Computed values

## reaction Ru(EtCp)(dmpd)* → Ru(cyclo[C(CHCH3)CHCHCHCH])(dmpd)* + H* on Ru(10-11), dmpd: 2,4-dimethylpentadienyl
optB88-vdW//rev-vdW-DF2 results
remark: this method puts whole depositions too far uphill; close to its periodic image, so may depend on the cell's size
reaction energy relative to isolated adsorbed species, without coadsorbate interactions: -2.86 eV

## H-transfer step from adsorbed SiHF₂ to the Mo(111) surface, SiHF₂* → SiF₂* + H*
optB88-vdW//rev-vdW-DF2 results
remark: not checked against measurements
reaction energy relative to isolated adsorbed species, without coadsorbate interactions: -0.12 eV

## (101) surface of α-cristobalite SiO₂ with a single-silanol density of 4.9 nm⁻², etch step (*O)2ZrF2 + HF(g) + H2O(g) → (*O)ZrF3···*OH + H2O(g) (HF adding across the Zr-O back bond, with H2O as the proton's relay; once the site has reacted with 1 HF; Zr in place of the reacting Si atom; the site also has a dative bond to *OH), 1.63 nm² cell
RPBE//r2SCAN+rVV10 results
remark: not checked against measurements
overall reaction energy (isolated reactants to isolated products): -0.34 eV
energy of reaction for the most favourable site examined, with reactants and products at infinite separation: -0.47 eV